Computed values

[r²SCAN] β-silicon nitride in P6₃/m, hexagonal, P63 before optimization (remark: doubtful: it includes the strain energy of another functional's geometry): energy relative to the P63/m phase = -0.01 meV per atom